Computed values

Compound  Symmetry  Case  Method  Surface energy [J/m2]
(100)-oriented Ta₂Si surface  I4/mcm  top layer half a plane of Si, then Ta  r2SCAN meta-GGA  3.12